Computed values

r²SCAN+rVV10 predicts that a single neon atom on a suspended single-layer 1H-MoS2 membrane with one sulfur atom missing from its upper side (at the top of the permeation barrier) (remark: within the noise) has a real wavenumber along the path with the sheet held still of 60 cm-1.